Calculated properties

Compound & Symmetry & Theory & Result \\
\hline
MnCaSe2 & P-3m1 & DFT-r2SCAN & m_e* (DOS) 1.2 m0; CB effective density of states at 300 K 3.3e+19 per cm³; CB1–CB2 separation within the CBM spin channel 0.00 eV; effective mass of holes 1.0 m0; valence band DOS mass 2.1 m0; effective density of states for holes at T = 300 K 7.7e+19 per cm³ \\
CeLaCs2Se4 & P-3m1 & r²SCAN+rVV10 shifted to the HSE06 gap & threshold energy for direct absorption of 1 per micrometer 4.78 eV; computed E_onset − E_g 1.81 eV; threshold energy for direct absorption of 10 per micrometer 4.87 eV; α_direct at λ = 589 nm 0.00 per μm; η_max of an ideal 0.5 μm thick solar cell (direct transitions only) 1.9 % \\
BiSnNi & R-3m & r²SCAN+rVV10 & shear modulus μ 18.3 GPa; elastic modulus (E) 49.7 GPa; ν 0.35; ρ 9.38 g/cm^3; bulk modulus B 53.2 GPa; universal anisotropy index A^U 2.6 \\
Zn2PdMg3 & P4/mmm & DFT-r2SCAN & average Mg Bader charge 1.56 e; average Pd Bader charge -1.86 e; average Zn Bader charge -1.41 e \\